Computed values

We ran DFT (r2SCAN) on Zr6Sn2C (Fm-3m) and found that its principal EFG component Vzz at the Zr site is -18.5 ×10²¹ V/m², its Zr-site field-gradient asymmetry parameter is 0.00, its unsigned quadrupole coupling constant (QCC) of Zr is 78.5 MHz, its highest-frequency Zr NQR line is 23.6 MHz, its principal EFG component Vzz at the Sn site is 0.00 ×10²¹ V/m² and its principal EFG component Vzz at the C site is 0.00 ×10²¹ V/m².
When tetragonal Mg1 O6 Rh1 Sr2 (#87) is calculated with DFT (r2SCAN), the principal EFG component Vzz at the Sr site is -2.74 ×10²¹ V/m², the Sr-site field-gradient asymmetry parameter is 0.00, the unsigned quadrupole coupling constant (QCC) of Sr is 20.2 MHz, the highest-frequency Sr NQR line is 3.37 MHz, the principal EFG component Vzz at the Mg site is 0.155 ×10²¹ V/m² and the Mg-site field-gradient asymmetry parameter is 0.00.
When Rh4CuGe2 (R-3m) is calculated with DFT (r2SCAN), the principal EFG component Vzz at the Cu site is 0.24 ×10²¹ V/m², the Cu-site field-gradient asymmetry parameter is 0.00, the unsigned quadrupole coupling constant (QCC) of Cu is 1.28 MHz, the highest-frequency Cu NQR line is 0.638 MHz, the principal EFG component Vzz at the Ge site is 0.68 ×10²¹ V/m² and the Ge-site field-gradient asymmetry parameter is 0.00.
When tetragonal As5 At1 Ca8 (#82) is calculated with r2SCAN+rVV10, the principal EFG component Vzz at the At site is 5.61 ×10²¹ V/m² and the At-site field-gradient asymmetry parameter is 0.00.
We ran DFT (r2SCAN) on monoclinic Co1 Mn1 S4 (#14) and found that its principal EFG component Vzz at the Co site is -6.14 ×10²¹ V/m², its Co-site field-gradient asymmetry parameter is 0.64, its unsigned quadrupole coupling constant (QCC) of Co is 62.3 MHz, its highest-frequency Co NQR line is 12.8 MHz, its principal EFG component Vzz at the Mn site is -1.41 ×10²¹ V/m² and its Mn-site field-gradient asymmetry parameter is 0.41.
We ran r2SCAN+rVV10 on monoclinic B1 F5 Pd1 (#15) and found that its principal EFG component Vzz at the B site is -1.03 ×10²¹ V/m², its B-site field-gradient asymmetry parameter is 0.78, its unsigned quadrupole coupling constant (QCC) of B is 1.01 MHz and its highest-frequency B NQR line is 0.554 MHz.
We ran DFT (r2SCAN) on cubic Ru1 V7 (#229) and found that its principal EFG component Vzz at the Ru site is 0.00 ×10²¹ V/m².
When monoclinic Ag1 O6 Pt1 Sr2 (#14) is calculated with DFT (r2SCAN), the principal EFG component Vzz at the Ag site is -1.36 ×10²¹ V/m², the Ag-site field-gradient asymmetry parameter is 0.48, the principal EFG component Vzz at the Sr site is -4.15 ×10²¹ V/m², the Sr-site field-gradient asymmetry parameter is 0.34, the unsigned quadrupole coupling constant (QCC) of Sr is 30.6 MHz and the highest-frequency Sr NQR line is 5.05 MHz.